a near-interface N dangling bond back-bonded to three Al atoms in Al2O3/Al0.25Ga0.75N(0001) (1.1 Å into the Al0.25Ga0.75N from interface 2, the N face, (000-1), of Al0.25Ga0.75N against Al2O3, total charge 0, reaction: N• + H2 → N-H + H) was studied in HISS (remark: one path at one site in one model; not checked against measurements), where its reaction energy for infinitely separated reactants and products equals -0.32 eV.
Within RPBE, a two-Si-backed N dangling-bond trap near Si3N4 on polar-face Al0.25Ga0.75N (5.5 Å into the amorphous Si3N4 from interface 1, the metal face, (0001), of Al0.25Ga0.75N against Si3N4, total charge 0, reaction: N• + H2 → N-H + H) (remark: one path at one site in one model; not checked against measurements) is found to have a reaction energy for infinitely separated reactants and products of 0.25 eV.
Within DFT-HSE06, a dangling bond of C3≡Si• type near the SiO2/4H-SiC(1-100) interface (0.2 Å into the 4H-SiC from interface 1, total charge 0, reaction: Si• + HF → Si-F + H) (remark: one path at one site in one model; not checked against measurements) is found to have a reaction energy for infinitely separated reactants and products of -0.42 eV.
a dangling bond of C3≡Si• type near the Al2O3/4H-SiC(0001) interface (0.9 Å into the 4H-SiC from interface 1, the Si face, (0001), of 4H-SiC against Al2O3, total charge 0, reaction: Si• + H2 → Si-H + H) was studied in DFT-r2SCAN (remark: one path at one site in one model; the same calculation in HSE06 missed its lab check), where its reaction energy for infinitely separated reactants and products equals 0.90 eV.
a Si3≡Si• dangling bond near the Si2N2O/Si(001) interface (1.0 Å into the Si from interface 2, total charge 0, reaction: Si• + H2 → Si-H + H) was studied in LC-ωPBE (remark: one path at one site in one model; an end point may not be fully relaxed; the same calculation in HSE06 missed its lab check), where its reaction energy for infinitely separated reactants and products equals 1.09 eV.
Within LC-ωPBE, a Si dangling bond (backed by three Si, a centre of the Pb family) near the interface of SiO2 on Si(001) (model 2) (1.2 Å into the Si from interface 2, total charge 0, reaction: Si• + H2 → Si-H + H) (remark: one path at one site in one model; the same calculation in HSE06 missed its lab check) is found to have a reaction energy for infinitely separated reactants and products of 1.01 eV.
Within RPBE, the •Ga≡N3 defect near the interface of SiO2 on polar-face Al0.25Ga0.75N (0.6 Å into the Al0.25Ga0.75N from interface 1, the metal face, (0001), of Al0.25Ga0.75N against SiO2, total charge 0, reaction: Ga• + HCl → Ga-Cl + H) (remark: one path at one site in one model; may include a change elsewhere in the stack; not checked against measurements) is found to have a reaction energy for infinitely separated reactants and products of 0.79 eV.
a Si dangling bond (backed by one Ge, one O and one Si) near the interface of HfO2/SiO2 on Si0.75Ge0.25(001) strained to Si (0.6 Å into the Si0.75Ge0.25 from interface 1, the upper (001) face of Si0.75Ge0.25 against SiO2, total charge 0, reaction: Si• + HF → Si-F + H) was studied in r²SCAN+rVV10 (remark: one path at one site in one model; not checked against measurements), where its reaction energy for infinitely separated reactants and products equals -0.21 eV.